formula & symmetry & functional & result \\
\hline
LiRhSe$_2$ & P$\bar{3}$m1 & optB86b-vdW & volume 17.8 Å³ per atom \\
Ti$_2$VC$_3$ & Immm & r²SCAN & shear modulus 210 GPa; Young's modulus 505 GPa \\
HfRe$_2$ & Fd$\bar{3}$m & PBE & density 17.57 g/cm³; energy above competing phases 45 meV/atom; cohesive energy 7.71 eV/atom; states at Fermi level 1.06 per eV per atom \\
Ce$_2$Mn$_2$Zn$_{15}$ & R$\bar{3}$m & r²SCAN & net moment 0.00 μB per atom \\